First-principles data

DFT (r2SCAN) predicts that the (101) face of orthorhombic LaRhSb (Pnma) has a work function of 2.7 eV.

DFT (r2SCAN) predicts that trigonal Ta8Nb2Hg4C5 (P-3m1) has a formation energy of -0.5 eV per atom.

r2SCAN+rVV10 gives CsSnCl3 (Pnma) a formation energy of -1.7 eV per atom.

DFT (r2SCAN) predicts that monoclinic Li6CaCeN4 (P2/m) has a density of 3.79 g/cm³, an energy above competing phases of 43 meV/atom and a cohesive energy of 3.66 eV/atom.